{"formula": "Ti₂CrB₆", "sg": "#191", "case": "(101̄3) facet, slab: large", "xc": "DFT (r2SCAN)", "meta-GGA (r2SCAN) adsorption energy for *H [eV]": -0.92, "meta-GGA (r2SCAN) adsorption energy for *Cl [eV]": -1.77, "difference in adsorption energies (H minus Cl) at the r²SCAN level [eV]": 0.86}
{"formula": "La₃YO₆", "sg": "#206", "xc": "the study of doping limits (r2SCAN, against HSE06's band edges)", "p-type pinning energy relative to the VBM [eV]": 0.64, "n-type Fermi-level limit below EC [eV]": -0.21}
{"formula": "Zn₂InAsTe₂", "sg": "#156", "case": "v_Te⁰", "xc": "DFT (r2SCAN)", "net magnetic moment of the vacancy supercell relative to the pristine supercell [μB]": 0.00}
{"formula": "YFeSi₂", "sg": "#63", "case": "(010) facet, slab: large", "xc": "DFT (r2SCAN)", "meta-GGA (r2SCAN) adsorption energy for *H [eV]": -0.22, "meta-GGA (r2SCAN) adsorption energy for *N [eV]": -1.39, "difference in adsorption energies (H minus N) at the r²SCAN level [eV]": 1.17}
{"formula": "Y₂PdIn", "sg": "#225", "case": "(110) facet, slab: large", "xc": "DFT (r2SCAN)", "meta-GGA (r2SCAN) adsorption energy for *O [eV]": -2.604}
{"formula": "Ta₁₆W₁₁Os₅", "sg": "#229", "xc": "DFT (r2SCAN)", "mean atomic volume [Å³ per atom]": 16.5}
{"formula": "Sb", "sg": "#225", "case": "spin polarisation off", "xc": "DFT (r2SCAN)", "mass density [g cm⁻³]": 7.44, "cohesive energy of the solid [eV per atom]": 2.07, "density of states at the Fermi level [per eV per atom]": 0.683, "experimental value": "Sb (R-3m): cohesive energy 264 kJ/mol (0 K); Sb (α, R-3m): density 6.68 g/cm³"}
{"formula": "CaPt₂Ge₂", "sg": "#129", "case": "(103) facet", "xc": "DFT (r2SCAN)", "surface energy σ [J/m²]": 0.92}
{"formula": "AgIrTe₄", "sg": "#14", "xc": "DFT (r2SCAN)", "mass density [g cm⁻³]": 8.78, "energy relative to competing phases [meV/atom]": 36, "cohesive energy of the solid [eV per atom]": 3.36, "density of states at the Fermi level [per eV per atom]": 0.20}
{"formula": "GaAl4Sb5", "sg": "Imm2", "xc": "r2SCAN+rVV10", "lowest E_f (antisite pair) [eV]": 0.00}
{"formula": "SrZnBi₂", "sg": "#139", "case": "(114) facet", "xc": "r2SCAN+rVV10", "work function Φ [eV]": 3.63}
{"formula": "Sc₂HfO₅", "sg": "#62", "xc": "hybrid DFT (HSE06)", "net magnetic moment μ [Bohr magnetons per atom]": 0.00}
{"formula": "K3Hg8In3", "sg": "Immm", "xc": "r2SCAN+rVV10", "mass density [g cm⁻³]": 8.86, "energy relative to competing phases [meV/atom]": 10, "cohesive energy of the solid [eV per atom]": 1.41, "density of states at the Fermi level [per eV per atom]": 0.38}
{"formula": "GdWO4Br", "sg": "P-1", "xc": "DFT (r2SCAN)", "shear modulus μ [GPa]": 20, "modulus of elasticity in tension [GPa]": 53}
{"formula": "PbPtTe", "sg": "#198", "xc": "DFT (r2SCAN)", "heat of formation [eV per atom]": -0.42}
{"formula": "Sr₂MnSi₂O₇", "sg": "#113", "xc": "DFT (r2SCAN)", "bulk modulus [GPa]": 92}